Simulation summary

polar orthorhombic HfO2 in Pca21, Mg_Hf defect, charge -1, spin 1/2, about C1 symmetry, nucleus: O with 3 Hf at 2.05 to 2.14 Å, 2.83 Å from the atom with the most spin; hybrid DFT (HSE06) (remark: this charge is never the stable one; the electron may be partly the host's own); ¹⁷O HFC principal value A_ii (lowest in magnitude): -0.27 MHz; ¹⁷O HFC principal value A_ii (second largest in magnitude): -0.38 MHz; oxygen-17 hyperfine interaction tensor eigenvalue farthest from zero: -9.73 MHz; core-polarization contribution to the ¹⁷O isotropic hyperfine coupling constant: 2.35 MHz
alpha-Al2O3 in R-3c, Au_Al defect, charge -1, spin 1/2, about C1 symmetry, nucleus: O with 3 Al at 1.80 to 1.94 Å and 1 Au at 2.05 Å, 2.05 Å from the atom with the most spin; hybrid DFT (HSE06); ¹⁷O HFC principal value A_ii (lowest in magnitude): -27.2 MHz; ¹⁷O HFC principal value A_ii (second largest in magnitude): -27.4 MHz; oxygen-17 hyperfine interaction tensor eigenvalue farthest from zero: -89.6 MHz; core-polarization contribution to the ¹⁷O isotropic hyperfine coupling constant: 16.6 MHz
MgO in Fm-3m, B_Mg-Li_Mg, charge +1, spin 1/2, about Cs symmetry, nucleus: O with 5 Mg at 2.01 to 2.06 Å, 3.07 Å from the atom with the most spin, mean of 2 alike; hybrid DFT (HSE06) (remark: HSE06, which gave the structure, may spread the hole too far); ¹⁷O HFC principal value A_ii (lowest in magnitude): 2.59 MHz; ¹⁷O HFC principal value A_ii (second largest in magnitude): 2.61 MHz; oxygen-17 hyperfine interaction tensor eigenvalue farthest from zero: -15.6 MHz; core-polarization contribution to the ¹⁷O isotropic hyperfine coupling constant: 4.95 MHz
quartz (SiO2) in P3221, Hg_Si defect, charge -1, spin 1/2, about C2 symmetry, nucleus: O with 1 Si at 1.59 Å and 1 Hg at 1.98 Å, 1.98 Å from the atom with the most spin, mean of 2 alike; hybrid DFT (HSE06); ¹⁷O HFC principal value A_ii (lowest in magnitude): 8.42 MHz; ¹⁷O HFC principal value A_ii (second largest in magnitude): 9.13 MHz; oxygen-17 hyperfine interaction tensor eigenvalue farthest from zero: -58.0 MHz; core-polarization contribution to the ¹⁷O isotropic hyperfine coupling constant: 18.0 MHz
monoclinic ZrO2 in P21/c, Mg on Zr's site next to Nb on Zr's site, charge -2, spin 1/2, about C1 symmetry, nucleus: O with 3 Zr at 2.15 to 2.26 Å and 1 Nb at 2.21 Å, 2.21 Å from the atom with the most spin; hybrid DFT (HSE06); ¹⁷O HFC principal value A_ii (lowest in magnitude): 3.77 MHz; ¹⁷O HFC principal value A_ii (second largest in magnitude): -4.32 MHz; oxygen-17 hyperfine interaction tensor eigenvalue farthest from zero: 4.50 MHz; core-polarization contribution to the ¹⁷O isotropic hyperfine coupling constant: 0.99 MHz
cubic Y2O3 in Ia-3, Si_Y-Si_Y, charge +1, spin 1/2, on the Y site with 6 O at a mean 2.28 Å and the Y site with 6 O at a mean 2.28 Å, about C1 symmetry, nucleus: O with 4 Y at 2.22 to 2.39 Å, 2.39 Å from the atom with the most spin; hybrid DFT (HSE06) (remark: this charge is never the stable one); ¹⁷O HFC principal value A_ii (lowest in magnitude): -13.5 MHz; ¹⁷O HFC principal value A_ii (second largest in magnitude): -13.8 MHz; oxygen-17 hyperfine interaction tensor eigenvalue farthest from zero: -23.7 MHz; core-polarization contribution to the ¹⁷O isotropic hyperfine coupling constant: 2.18 MHz
rutile GeO2, Mn_Ge defect, charge 0, spin 3/2, about D2h symmetry, nucleus: O with 3 Ge at 1.88 to 1.91 Å, 3.93 Å from the atom with the most spin, mean of 8 alike; hybrid DFT (HSE06); ¹⁷O HFC principal value A_ii (lowest in magnitude): -0.06 MHz; ¹⁷O HFC principal value A_ii (second largest in magnitude): -0.09 MHz; oxygen-17 hyperfine interaction tensor eigenvalue farthest from zero: -0.79 MHz; core-polarization contribution to the ¹⁷O isotropic hyperfine coupling constant: 0.05 MHz
hafnon (HfSiO4), B_Si-P_Si, charge -1, spin 1/2, about C1 symmetry, nucleus: O with 1 P at 1.60 Å and 2 Hf at 2.21 to 2.28 Å, 1.6 Å from the atom with the most spin; hybrid DFT (HSE06) (remark: this charge is never the stable one); ¹⁷O HFC principal value A_ii (lowest in magnitude): -11.6 MHz; ¹⁷O HFC principal value A_ii (second largest in magnitude): -11.9 MHz; oxygen-17 hyperfine interaction tensor eigenvalue farthest from zero: -23.3 MHz; core-polarization contribution to the ¹⁷O isotropic hyperfine coupling constant: 2.32 MHz
ZrSiO4 in I41/amd, Y_Zr defect, charge +1, spin 1, about C1 symmetry, nucleus: O with 1 Si at 1.66 Å and 2 Zr at 2.13 to 2.81 Å, 5.08 Å from the atom with the most spin; hybrid DFT (HSE06); ¹⁷O HFC principal value A_ii (lowest in magnitude): 17.0 MHz; ¹⁷O HFC principal value A_ii (second largest in magnitude): 17.5 MHz; oxygen-17 hyperfine interaction tensor eigenvalue farthest from zero: -118 MHz; core-polarization contribution to the ¹⁷O isotropic hyperfine coupling constant: 38.1 MHz
zincite (ZnO), Ag_Zn-Na_Zn, charge 0, spin 1, about Cs symmetry, nucleus: O with 2 Zn at 1.95 Å, 1 Ag at 2.06 Å and 1 Na at 2.24 Å, 2.06 Å from the atom with the most spin; hybrid DFT (HSE06); ¹⁷O HFC principal value A_ii (lowest in magnitude): 6.80 MHz; ¹⁷O HFC principal value A_ii (second largest in magnitude): 12.3 MHz; oxygen-17 hyperfine interaction tensor eigenvalue farthest from zero: -88.4 MHz; core-polarization contribution to the ¹⁷O isotropic hyperfine coupling constant: 30.1 MHz
HfZrO4 in Pc, Ga on Hf's site next to interstitial H, polar orthorhombic phase, Hf and Zr in alternate (001) planes, charge -1, spin 1/2, about C1 symmetry, nucleus: O with 1 Hf at 1.98 Å and 1 Zr at 2.04 Å, 2.47 Å from the atom with the most spin; hybrid DFT (HSE06) (remark: this charge is never the stable one); ¹⁷O HFC principal value A_ii (lowest in magnitude): -39.0 MHz; ¹⁷O HFC principal value A_ii (second largest in magnitude): -39.2 MHz; oxygen-17 hyperfine interaction tensor eigenvalue farthest from zero: -55.4 MHz; core-polarization contribution to the ¹⁷O isotropic hyperfine coupling constant: 3.67 MHz